Calculations on K3P [P63/mmc] with r2SCAN50 yield a theoretical minimum direct energy gap of 2.736 eV.
Calculations on Rh2IrSb [I4/mmm] with LDA yield a V/N of 15.0 Å³ per atom.
With PBEsol, we obtain for NbRu2Ti [Fm-3m] a density of 9.604 g/cm3, a mean NN distance of 2.680 Å, an a-axis length of 6.190 Å and an average distance from the Ti site to its 8 nearest neighbors of 2.680 Å.
Calculations on NbIr3 [Pm-3m] (+2.25% biaxial strain in the (001) plane) with HSE06 (remark: without LO-TO splitting) yield a highest optical phonon frequency at Γ of 177 1/cm.